Compound	Case	Method	Remark	Result
monoclinic ZrO2	substitutional Ca on the Zr site	r2SCAN	this charge state isn't settled	nearest-neighbour distance dNN of Ca (neighbour: O), charge +1 2.22 angstrom; off-center distance of the Ca dopant, charge state +1 0.27 angstrom
m-HfO2	substitutional Ca on the Hf site	HSE06	-	nearest-neighbour distance dNN of Ca (neighbour: O), charge +2 2.16 angstrom; off-center distance of the Ca dopant, charge state +2 0.14 angstrom; nearest-neighbour distance dNN of Ca (neighbour: O), charge +1 2.16 angstrom; off-center distance of the Ca dopant, charge state +1 0.23 angstrom; nearest-neighbour distance dNN of Ca (neighbour: O), charge 0 2.19 angstrom; off-center distance of the Ca dopant, charge state 0 0.18 angstrom